Calculated properties

| formula | symmetry | method | Voigt–Reuss–Hill shear modulus [GPa] | E_Hill [GPa] | highest zone-center phonon frequency of the computed cell [cm-1] | mixing energy relative to YScCu2O4 and LaScCu2O4 in the P-3m1 structure [meV/atom] | Hill-averaged Poisson ratio | v_L (polycrystal) [km/s] |
|---|---|---|---|---|---|---|---|---|
| LaYSc2Cu4O8 | C2/m | MACE-MPA-0 (machine-learned potential) | 34.46 | 94.09 | 708.6 | 0.269 | 0.365 | 5.820 |